Calculated properties

- 4H-SiC (space group P63mc), Si on C's site next to vanadium (V, which isn't a vacancy) on Si's site, 4H polytype, charge 0, spin 1/2, on the quasi-cubic site of C and the quasi-cubic site of Si, about C1 symmetry: DD-PBE0 on HSE06 geometries total spin population on the C atoms 0.03 electrons, total spin population on the Si atoms 0.06 electrons, total spin population on the V atoms 0.90 electrons
- reaction Ru(MeCp)2* → Ru(cyclo[C(CH2)CHCHCHCH])(MeCp)* + H* on Ru(0001) precovered with 10.1 H per nm², surface cell area 1.59 nm²: harmonic transition-state theory on RPBE//rev-vdW-DF2 (remark: the search may have missed a lower arrangement of the layer; may be too fast, as any rise to the separated fragments isn't counted; the reactant is unbound in this method, so this means little) log₁₀ of the forward rate constant kf (s⁻¹) at 200 °C 5.5, log₁₀ of the forward rate constant kf (s⁻¹) at 300 °C 6.8, log₁₀ of the forward rate constant kf (s⁻¹) at 400 °C 7.7
- wurtzite GaN alloyed with Li and Ta at 16.7% and 16.7% of the cation sites, respectively, zero stress, one Ga₃₂Li₈Ta₈N₄₈ special quasirandom structure (SQS), single-domain: r²SCAN (remark: not checked against measurements) piezoelectric stress constant e31 -0.35 C/m², piezoelectric stress constant e15 -0.18 C/m², effective e31 of a clamped film -0.72 C/m²
- hexagonal NbSi₂ (space group P6₂22), hafnium incorporated on the niobium sublattice (Hf_Nb): optB86b-vdW on r²SCAN geometries (remark: not checked against measurements) Hf impurity formation energy, referenced to bulk Hf and bulk Nb 0.12 eV
- interstitial Sb in phosphosilicate glass, one P to every eight Si, EF halfway between the valence and conduction band edges: r²SCAN+rVV10 on r²SCAN geometries (remark: not checked against measurements; the glass is a bond-switching model) charge state with the lowest formation energy 0.00 e
- beta-Si₃N₄ (space group P6₃/m), technetium incorporated on the silicon sublattice (Tc_Si), charge -2, spin 1/2, about C1 symmetry, nucleus: Si with 4 N at 1.64 to 1.77 Å, 3.03 Å from the atom with the most spin: HSE spin density integrated over the atom's Voronoi cell 0.017 electrons, PAW-sphere s spin population of the atom 0.001 electrons, p contribution to the site's PAW-sphere spin magnetisation 0.003 electrons, d-orbital spin population in the atom's PAW sphere 0.005 electrons
- aminated monoclinic HfO2(001), with 3.8 bridging NH2 and 3.8 bridging OH per nm², surface O atom (bonded to H and 2 Hf; donating an H bond to F; 0.4 Å below the adsorbate-free surface's top heavy atom) beside reacted MoF6 (split into F5Mo (on O) and F (on Hf)), coverage 0.95 per nm²: HSE06 ΔSCF on r²SCAN+rVV10 geometries (remark: its lab check passed, but had no case like this; the surface is metastable, as it has a lower form; other products may be lower) BE(O 1s) relative to E_vac of the surface prior to adsorption (single-line experimental calibration) 536.19 eV, O 1s relative binding energy (substrate line set to zero) 1.49 eV
- OH-terminated α-cristobalite SiO₂(101) with 4.9 OH nm⁻² as single silanols, reaction O-AlMe2* + H2 → O-AlHMe* + CH4 (co-reactant's ligand exchange; following O-H* + AlMe3 → O-AlMe2* + CH4; the grafted Al is bonded to one O and one OH of the surface), 1.63 nm² supercell: r²SCAN+rVV10 final length of the Al-H bond formed in the reaction 1.61 Å
- c-Si, pair made of copper at an interstitial site and a substitutional tin impurity (Cuᵢ–Sn_Si), charge 0, spin 1/2, about C2v symmetry, nucleus: Si with 4 Si at 2.36 Å, 4.71 Å from the atom with the most spin, mean of 2 alike: PBEsol on HSE06 geometries (remark: probably depends on the cell's size) spin density integrated over the atom's Voronoi cell 0.005 electrons
- free-standing (001) slab of monoclinic (P21/c) Hf₀.₅Zr₀.₅O₂ with 6 cation layers, Hf/Zr alternating planes, 2×1 cell, bare surfaces, 2 Dy_Hf and 1 V_O per 53 Å² cell, dopants in the central layers: PBEsol on r²SCAN+rVV10 geometries (remark: not checked against measurements; its sign can depend on which middle layer the dopants took) vacuum-level offset relative to its undoped value (high-E_vac face minus low-E_vac face, labelled prior to doping) -0.56 eV
- surface reaction RuH(PF₃)₃_ads → RuH(PF₃)₂_ads + PF₃_ads at the Al/Ru-terminated (110) surface of RuAl: rev-vdW-DF2 (remark: an earlier saddle may be higher) Ru-P bond length in the transition state (breaking bond) 2.94 Å, imaginary frequency of the transition state (magnitude, rigid slab) 46 cm-1, transition-state net Bader charge of the adsorbate -0.84 e, ZPE correction to Ea,fwd 0.01 eV
- the reaction cyclo[CH(SiI)CHCHCHCH]* → (Cp)* + SiI* on Si-terminated ZrSi2(021) (axes c < a < b): rev-vdW-DF2 Si-C bond length in the transition state (breaking bond) 2.31 Å, imaginary frequency of the transition state (magnitude, rigid slab) 171 cm-1, transition-state net Bader charge of the adsorbate -0.69 e, ZPE correction to Ea,fwd -0.04 eV
- C-type Y₂O₃, nickel incorporated on the yttrium sublattice (Ni_Y), charge 0, spin 1/2, on the Y site with 6 O at a mean 2.28 Å, about Ci symmetry, nucleus: Y with 6 O at 2.24 to 2.34 Å, 3.4 Å from the atom with the most spin, mean of 2 alike: r²SCAN on HSE06 geometries (remark: hardly checked against measurements for such a metal; the isotropic part lacks core polarization) ⁸⁹Y isotropic hyperfine coupling constant -0.76 MHz, ⁸⁹Y uniaxial hyperfine constant (A∥ − a_iso)/2 0.14 MHz
- clean Ge(100)-p(2×2) surface with asymmetric dimers, C atom (in C6H18HfN3; bonded to 3 H and N; one of 6 alike) of the adsorbed product of the step Hf(NMe2)4 → Hf(NMe2)3* + NMe2*, surface coverage 0.78 nm⁻²: PBEsol ΔSCF on r²SCAN+rVV10 geometries (remark: not checked against measurements; the product may have lower forms) C 1s core-level shift (CLS) vs. C bonded to 3 H and N in gas-phase TDMAH, averaged over 8 such atoms -0.40 eV
- hexagonal Ti₅Si₃ (space group P6₃/mcm), solute K atoms, element-rich limits at μi = μi(pure element) or where a vacancy formation energy reaches zero, other compounds neglected: PBEsol on r²SCAN geometries (remark: the same calculation in r2SCAN missed its lab check) equilibrium activation energy for diffusion by the Ti vacancy mechanism, relative to its most stable site (Ti-rich limit) 5.36 eV, Si-rich equilibrium activation enthalpy of diffusion via V_Ti, with its most stable site as the zero of energy 4.02 eV
- OH-terminated m-ZrO₂(1̄11) (4.5 bridging OH nm⁻²), C atom (in C4H11N2Zr; bonded to 2 H, N and Zr, and to Zr of the surface) of the adsorbed product of the step O-Zr(NMe2)3* → O-Zr(NMe2)(NMeCH2)* + HNMe2 (earlier: Zr(NMe2)4 binds at O-H and loses NMe2 as HNMe2), surface coverage 0.75 nm⁻²: r²SCAN on r²SCAN+rVV10 geometries (remark: the product may have lower forms) ground-state Bader charge of C -0.12 e, C Bader charge (core-hole state, incl. hole charge) -0.91 e, core-hole-induced increase in the adsorbate's Bader electron count (overestimates CT) 0.28
- tetragonal Ru₂Al₃ (space group I4/mmm), bound P–vacancy pair, with the vacancy on the Al site,, lowest-energy Al site: RPBE on rescaled r²SCAN geometries (remark: not checked against measurements) log₁₀(N_vac/N_host) for a trapped P fraction of 0.5 at T = 100 °C -72.6, log₁₀(N_vac/N_host) for a trapped P fraction of 0.5 at T = 400 °C -40.6, log₁₀(N_vac/N_host) for a trapped P fraction of 0.5 at T = 800 °C -25.8
- the aqueous cleavage of the Si-O bond of Si(OSiH3)(OH)2-OSiH3 (a cluster model of SiO2) by H3PO4 with H3O⁺, 3 further explicit waters, etchant at 1 mol/L, its parts already together, associative path: PBE0-D3(BJ)/SMD//B3LYP-D4 (remark: this method missed its lab check) maximum Gibbs energy rise from the reactants or any minimum to a later transition state at 25 °C 72.0 kJ/mol, lg(k/s⁻¹) per bond from Eyring theory at 25 °C and c(preassociated etchant) = 1 mol/L 0.2
- nitrogen substituting for oxygen together with added hydrogen near the amorphous Al₂O₃/amorphous InGa₃Zn₂O₈ interface, at a depth of 2.5 Å in amorphous InGa₃Zn₂O₈ from interface 1: r²SCAN (remark: one site in one model; one charge is only metastable; the glass itself may hold the carrier; the passivant doesn't stay bonded at the defect; includes a wider rearrangement of the stack; the same calculation in HSE06 missed its lab check) Et − Ev (+1/0), a-InGa₃Zn₂O₈ -0.02 eV
- gaseous SeCl(NHtBu), name: (tert-butylamido)chloroselenium: ωB97M-V//ωB97X-D3(BJ) (remark: the ion is at best metastable) ΔE_relax (cation, neutral geometry → cation geometry) -0.56 eV
- amorphous In₂O₃ (a-In₂O₃), hydroxyl's O at interstitial H (charge -1; with two electrons trapped on metals): HSE06 ΔSCF on r²SCAN geometries (remark: a learned potential made the glass; most sites may ionize in a larger cell; some sites aren't minima in HSE06; most sites include a lasting rearrangement of the glass; most sites are probably less stable than at charge +1) O 1s XPS BE shift variability between sites (1 SD, n = 35) 0.39 eV
- amorphous oxide with a metal composition of In:Ga:Zn = 5:1:3, nearest metal to an H on metal at an O vacancy holding two H (charge +2): HSE06 on r²SCAN geometries (remark: such values missed their lab check, which had only other elements; a learned potential made the glass; some sites include a lasting rearrangement of the glass) 5-site mean of the magnitude of C_Q = eQV_zz/h for In-115 where the atom in question is In 247 MHz, smallest absolute ¹¹⁵In quadrupole coupling constant C_Q among 5 sites where the atom is In 174 MHz, unsigned quadrupolar coupling C_Q of the ¹¹⁵In nucleus, greatest value among 5 sites where the species is In 304 MHz, site-to-site variation in the absolute ¹¹⁵In quadrupole coupling constant C_Q (1σ, 5 indium sites) 58 MHz
- cubic RhAl (space group Pm3̄m), molybdenum diffusion via vacancies, replacing rhodium, with a rhodium-site vacancy as its partner: r²SCAN (remark: not checked against measurements) impurity–vacancy binding energy (positive if attractive) -0.06 eV
- tungsten vacancy close to the a-HfO₂/ML-WSe₂ interface, in monolayer WSe₂, 3.2 Å from interface 1, coordinated by 6 Se: TASK (remark: one site in one model; the carrier is trapped on other atoms nearby; not converged with the cell's size; a broken-symmetry spin state; the same calculation in HSE06 missed its lab check) effective correlation energy U for defect charge q = -3 -0.34 eV
- a-SiOCN containing 11 at.% H (Si₄₀O₄₀N₁₈C₁₀H₁₄ cell), reaction Si-N + CH3OH → Si-OCH3 + H-N of one molecule with one Si-N bond, one representative 1.74 Å bond, attacked Si coordinated by 2 O and 2 N, leaving N by 3 Si at 107° and 124° to that bond: rev-vdW-DF2 on r²SCAN+rVV10 geometries (remark: barely checked against measurements; the glass is a bond-switching model; probably about 0.2 eV too low, to judge by coupled cluster on molecules) reaction barrier measured from the free molecule and the empty glass 1.85 eV, barrier height from the molecule's lowest-energy configuration adjacent to the bond 2.56 eV
- decomposition of AlH(CH₃)₂* to AlH(CH₃)* + CH₃* on Cl-covered Al/Sc-terminated Al₃Sc(111) at 8.6 Cl/nm², surface cell area 1.16 nm²: harmonic transition-state theory on optB88-vdW//rev-vdW-DF2 (remark: the same calculation in rev-vdW-DF2 missed its lab check on clean surfaces' barriers; any barrier to entering the layer is left out) log10(sr) at 300 °C, with sr the reactive sticking coefficient without blocking by the layer -5.8
- diffusion of the interstitial N along the coincidence interface of NiAl(110) with Ru(0001), matched at 8:15 surface cells, rotated by 30°, Ru strained by -0.2% and -2.2%: GGA-PBEsol (remark: the same calculation in r2SCAN missed its lab check; an idealized interface) segregation energy relative to the same defect in bulk NiAl (negative = favourable) -1.13 eV
- cubic ordered Mg₀.₁₂₅Zn₀.₈₇₅Se (space group F4̄3m), arsenic incorporated on the zinc sublattice (As_Zn), ordered compound, not a random alloy, Wyckoff site 4b, 4 × Se at d_avg = 2.47 Å: DD-RSH-CAM shortest As–Se bond length, q = +3 2.37 Å, displacement of As from the lattice site in charge state +3 0.01 Å, shortest As–Se bond length, q = +2 2.47 Å, displacement of As from the lattice site in charge state +2 0.01 Å, shortest As–Se bond length, q = +1 2.52 Å, displacement of As from the lattice site in charge state +1 0.07 Å
- splitting of surface-bound WOF₄ into adsorbed WF₄ and one oxygen adatom on the silicon-terminated (112) face of tetragonal WSi₂ precovered with 6.4 chlorine atoms per square nanometer, surface cell area 1.24 nm²: harmonic transition-state theory on rev-vdW-DF2 (remark: this method missed its lab check on clean surfaces' barriers; the surface itself rearranges; the layer has a lower arrangement that the search missed; the saddle has no imaginary mode on a rigid slab; may include a further rebuilding of the surface; may be too fast, as any rise to the separated fragments isn't counted) log₁₀ of the forward rate constant kf (s⁻¹) at 200 °C -7.9, log₁₀ of the forward rate constant kf (s⁻¹) at 300 °C -4.5, log₁₀ of the forward rate constant kf (s⁻¹) at 400 °C -2.2
- hexagonal Os (space group P6₃/mmc), under (0001)[21̄1̄0] shear, all other stress components relaxed: RPBE (remark: the same calculation in r2SCAN missed its lab check; in r2SCAN an instability sets in before the peak) ideal shear strength (first maximum of the true stress) 24.7 GPa
- bilayer of GaSe-type Ga2SSe (Se-Ga-Ga-S from the bottom) on HfS2 in AbC BccB stacking, stacking written from the bottom layer up, anion sites capitalized, lattice mismatch fully accommodated by strain: rev-vdW-DF2 (remark: not checked against measurements; sensitive to the choice of valence shells) energy relative to AbC AbbA stacking 12.66 meV per unit cell, interlayer separation measured between the facing planes of atoms 3.168 Å
- diffusion of the pair of substitutional S and a vacancy on Co sites along the coincidence interface of Si-terminated CoSi2(111) with Ta-terminated WC-type TaN(0001), lattices matched 7:12 by surface cells, in-plane rotation 10.9°, TaN lattice strained to fit by -2.2% and -2.2%: GGA-PBEsol (remark: the same calculation in r2SCAN missed its lab check; an idealized interface; the defect's lowest form includes an antisite, and might come apart; a path might leave an antisite behind; a lower path may exist) diffusion barrier along [1̄01] 3.39 eV, diffusion barrier along [12̄1] 3.39 eV, lowest-direction migration energy relative to bulk 1.05 eV, migration barrier in the easiest direction minus the bulk's, plus the segregation energy -0.31 eV